Task: estimate the HSE03 result for AlIn₂GaTe₄ [I222] (remark: doubtful: it includes the strain energy of another functional's geometry).
Answer: energy of mixing from In3GaTe4 and Al3GaTe4 in the I-42m structure 69.52 meV/atom

Q: What does r²SCAN give for Ni_{Cu} in cuprite (Cu₂O) (1/16 substitution)?
A: The calculated widest gap near the Fermi level is 0.469 eV and the calculated gap between filled and empty levels is 0.469 eV.
In experiments on undoped Cu2O (Pn-3m), the band gap is 2.1 eV (direct).

Q: What does PBE+D3(BJ) give for TiSnS₃Se [P3m1]?
A: The lattice constant a is 3.573 Å and the lattice constant c is 11.46 Å.

Task: estimate the PBE+D3(BJ) result for an isolated sheet of ordered Sb₂Se₁.₅Te₁.₅ [Pm] (2 ML).
Answer: electron effective mass 0.11 electron masses

Task: estimate the LDA result for Ga_{Si} in thortveitite (Sc₂Si₂O₇) (1/6 substitution).
Answer: net spin moment of the cell 1 μB and largest spin moment on one atom 0.385 μB

Task: estimate the GGA-PBEsol result for ordered Ta₃Sn₀.₅Ge₀.₅ [Pm3̄] (remark: doubtful).
Answer: density of states within about 0.4 eV of the Fermi level 0.887 states/eV per atom

Task: estimate the GGA-PBE result for TlInV₂O₆ [R3].
Answer: electron effective mass 3.07 electron masses

Q: What does PBE+D3(BJ) give for the (110) face of InSb (13.9 Å slab)?
A: The electron affinity is 3.92 eV.
Experiment gives it an electron affinity of 4.59 eV (single crystal, (110) face, photoelectric threshold minus gap).

Q: What does GGA-PBEsol give for the (112̄0) face of InN (9.0 Å slab) (remark: doubtful: it includes the strain energy of another functional's geometry)?
A: The surface energy is 1.41 J/m².

Q: What does PBE+D3(BJ) give for Hᵢ[0] in PdTaNbS₆ [Cm] (cell size N_atoms = 27)?
A: The density of states within about 0.4 eV of the Fermi level is 0.184 states/eV per atom.

Task: estimate the GLLB-SC result for a sheet of SnGeSSe [Pm] (2 layers) (remark: doubtful).
Answer: hole mass (harmonic mean over directions) 0.447 m_e

Task: estimate the LDA result for Al_{Si} (site 4 of 4) in ordered Si₀.₅Ge₀.₅ [Pm] (1/16 substitution).
Answer: substitution energy 0.51 eV